{"compound": "RbCd(NO2)3", "space_group": "R3", "method": "r²SCAN+rVV10", "formation energy from the elements [eV atom⁻¹]": -0.8}
{"compound": "ordered Hf0.5Ti1.5N", "space_group": "Amm2", "system": "(100) facet, slab: large", "method": "r2SCAN meta-GGA", "r²SCAN ΔE_ads(Cl) [eV]": -3.514}
{"compound": "Hf3AsN", "space_group": "Cmcm", "system": "neutral N vacancy", "method": "r2SCAN meta-GGA", "vacancy-induced change in total magnetic moment [μB]": 0.00}
{"compound": "Ag2CuSbTe4", "space_group": "I-4", "method": "r2SCAN meta-GGA", "bulk modulus B [GPa]": 45}